First-principles data

DFT-HSE06 run on 4H-SiC, beryllium–titanium complex (Be_Si–Ti_Si), 4H polytype, charge -1, spin 1/2, on the hexagonal site of Si and the quasi-cubic site of Si, about C1 symmetry, nucleus: C with 4 Si at 1.89 to 1.90 Å, 2.96 Å from the atom with the most spin finished: carbon-13 contact hyperfine coupling = 11.7 MHz, dipolar part of the ¹³C hyperfine interaction, (A∥ − A_iso)/2 = 6.42 MHz, site spin magnetisation (Voronoi-cell integration) = 0.056 electrons, s contribution to the site's PAW-sphere spin magnetisation = 0.003 electrons, net p-electron spin within the atom's projector augmented-wave sphere = 0.034 electrons
DFT-HSE06 run on corundum (Al2O3), carbon–copper complex (C_O–Cu_i), charge +1, spin 1, about C1 symmetry, nucleus: C with 1 Cu at 1.89 Å and 4 Al at 1.97 to 2.11 Å, part of the defect and with the most spin finished: carbon-13 contact hyperfine coupling = 26.8 MHz, dipolar part of the ¹³C hyperfine interaction, (A∥ − A_iso)/2 = 25.7 MHz, site spin magnetisation (Voronoi-cell integration) = 0.920 electrons, s contribution to the site's PAW-sphere spin magnetisation = 0.025 electrons, net p-electron spin within the atom's projector augmented-wave sphere = 0.493 electrons
PBEsol on HSE06 geometries run on cubic diamond (C), zirconium substitutional (Zr_C), charge +1, spin 1/2, about Cs symmetry, nucleus: C with 4 C at 1.51 to 1.55 Å, 2.19 Å from the atom with the most spin, mean of 2 alike finished: carbon-13 contact hyperfine coupling = 3.65 MHz, dipolar part of the ¹³C hyperfine interaction, (A∥ − A_iso)/2 = 1.98 MHz, site spin magnetisation (Voronoi-cell integration) = 0.012 electrons